1. Si3Ge (P-4m2) with O on 6.25% of the Ge sites (7.5×10²⁰ cm⁻³), ordered alloy, periodic array of neutral dopants, at the undoped r2SCAN lattice, site symmetry mm2, no spin-orbit coupling: r²SCAN (remark: not checked against measurements) doped-to-undoped conduction band velocity ratio at the filling level for one electron per dopant, corrected for supercell band folding 0.88, unfolded CB spectral weight at E$_{F}$ assuming 1 e⁻ per dopant 80 %, O character of the conduction band at the Fermi level corresponding to one electron per dopant 1.7 %, projected weight of the undoped conduction band on the atom to be replaced, at the level one electron per dopant would reach 1.7 %
2. silicon-doped cubic BN (space group F-43m), 1.56% B-site substitution, 1.3×10²¹ cm⁻³, periodic charge-neutral doping, pristine r2SCAN lattice constants, SOC not included: HSE06 on r2SCAN geometries (remark: not checked against measurements) doped-to-undoped band velocity ratio at the Fermi surface, corrected for supercell band folding 1.01, Bloch character of the unfolded band at the Fermi energy 95 %, site-projected band weight on Si (Fermi surface) 6.9 %, replaced-atom character of the undoped band at the Fermi surface 0.9 %
3. InGaZnO4 (R3m) with W on 6.25% of the Ga sites (7.7×10²⁰ cm⁻³), crystal with Ga and Zn in separate layers, periodic array of neutral dopants, at the undoped r2SCAN lattice, site symmetry 3m, no spin-orbit coupling: TASK on r2SCAN geometries (remark: not checked against measurements; another form is close in energy, and other methods may prefer it) doped-to-undoped band velocity ratio at the Fermi surface, corrected for supercell band folding 0.98, Bloch character of the unfolded band at the Fermi energy 98 %, site-projected band weight on W (Fermi surface) 1.2 %, replaced-atom character of the undoped band at the Fermi surface 1.1 %
4. InP (F-43m) with B on 3.12% of the In sites (6.1×10²⁰ cm⁻³), periodic array of neutral dopants, at the undoped r2SCAN+rVV10 lattice, no spin-orbit coupling: TASK on r2SCAN geometries (remark: not checked against measurements) doped-to-undoped conduction band velocity ratio at the filling level for one electron per dopant, corrected for supercell band folding 0.86, unfolded CB spectral weight at E$_{F}$ assuming 1 e⁻ per dopant 87 %, B character of the conduction band at the Fermi level corresponding to one electron per dopant 2.9 %, projected weight of the undoped conduction band on the atom to be replaced, at the level one electron per dopant would reach 1.7 %